Q: What does GGA-PBEsol give for a sheet of HfSeTe?
A: The E_vac − EF is 4.8 eV.

Q: What does GGA-PBEsol give for a sheet of ZrSeTe (remark: doubtful)?
A: The E_vac − EF is 4.9 eV.

Task: estimate the GGA-PBEsol result for a sheet of WSe₂ (fixed TiSe₂ cell).
Answer: E_vac − EF 4.5 eV

Task: estimate the GGA-PBE result for a sheet of WVSe₄ (fixed WMoSe₄ cell).
Answer: E_vac − EF 5.3 eV

Task: estimate the DFT-LDA result for a sheet of ZrSnSe₃Te (in-plane εxx = εyy = +3%) (remark: doubtful).
Answer: E_vac − EF 5.8 eV

Q: What does r²SCAN give for a sheet of NbMoTe₄ (in-plane εxx = εyy = +0.5%)?
A: The E_vac − EF is 5.0 eV.

Task: estimate the DFT-LDA result for a sheet of HfZrSn₂Se₈ (in-plane εxx = εyy = +1.5%).
Answer: E_vac − EF 6.1 eV

Q: What does GGA-PBEsol give for a sheet of MnGaAlS₄ (uniaxial strain of +1.5% in the sheet plane, transverse to the shortest primitive vector) (remark: doubtful)?
A: The E_vac − EF is 3.7 eV.

Q: What does GGA-PBEsol give for a sheet of SrZrTe₆ (in-plane εxx = εyy = +3.6%) (remark: doubtful)?
A: The E_vac − EF is 4.7 eV.

Task: estimate the WC result for a sheet of FeBi2Se4 (+1.5% biaxial strain in its plane).
Answer: E_vac − EF 4.9 eV

Q: What does GGA-PBEsol give for a sheet of CuBrCl?
A: The E_vac − EF is 6.1 eV.

Q: What does DFT-LDA give for a sheet of ZnIn₂S₄ (uniaxial strain εxx = -1.5%, x ∥ shortest lattice vector) (remark: doubtful)?
A: The E_vac − EF is 6.7 eV.

Q: What does optB88-vdW give for a sheet of FeS (uniaxial strain of +0.75% in the sheet plane, transverse to the shortest primitive vector)?
A: The E_vac − EF is 4.9 eV.

Q: What does GGA-PBEsol give for a sheet of Ta₃SnSe₈?
A: The E_vac − EF is 5.0 eV.

Q: What does GGA-PBEsol give for a sheet of HfVS₄?
A: The E_vac − EF is 5.8 eV.

Task: estimate the WC result for a sheet of Hf2ZrTaSe8 (-1% uniaxial strain in its plane, at right angles to a shortest lattice vector).
Answer: E_vac − EF 5.1 eV